{"compound": "Co₂RhPd₁₂", "space_group": "#12", "method": "HISS", "remark": "doubtful: the cells may be in different spin or electronic states, so their differences needn't come from the stated change", "density of states within about 0.4 eV of the Fermi energy [states/eV per atom]": 0.367}
{"compound": "AgZnIn", "space_group": "#156", "system": "point defect V_Ag⁰, supercell of 27 atoms", "method": "r2SCAN", "remark": "doubtful", "density of states within about 0.4 eV of the Fermi energy [states/eV per atom]": 0.314}
{"compound": "Sr₅Au₂Ga", "space_group": "#69", "method": "mBEEF", "density of states within about 0.4 eV of the Fermi energy [states/eV per atom]": 0.748}
{"compound": "Cs₂MoBr₆", "space_group": "#225", "method": "optPBE-vdW", "density of states within about 0.4 eV of the Fermi energy [states/eV per atom]": 0.431, "spin polarization near the Fermi level [%]": 99.82, "highest spin magnetic moment among all atomic sites [Bohr magnetons]": 1.680}
{"compound": "SrYO", "space_group": "#2", "system": "point defect V_O⁰ (site 1 of 2), supercell of 36 atoms", "method": "PBEsol", "density of states within about 0.4 eV of the Fermi energy [states/eV per atom]": 0.831}
{"compound": "YScAgCu", "space_group": "#99", "system": "point defect V_Sc⁰, supercell of 32 atoms", "method": "r²SCAN+SOC", "density of states within about 0.4 eV of the Fermi energy [states/eV per atom]": 0.728}
{"compound": "Pd₈AgZn₂", "space_group": "#12", "system": "point defect Hᵢ⁰, supercell of 33 atoms", "method": "r2SCAN", "density of states within about 0.4 eV of the Fermi energy [states/eV per atom]": 0.676}
{"compound": "ZrNi₄Cu", "space_group": "#216", "system": "point defect Cu_Zr⁰, supercell of 24 atoms", "method": "HISS", "density of states within about 0.4 eV of the Fermi energy [states/eV per atom]": 0.493}